Crystal, Space group, System, Theory, Ionization potential [eV]
LaAgOSe, P4/nmm, "(101) surface, 11.2 Å film", r2SCAN+D3(BJ)-ATM, 3.17